According to LDA, As2In4NP [#156] (+3% (10-10) biaxial strain, out-of-plane dimension fixed) has a computed electronic band gap of 0.00 eV.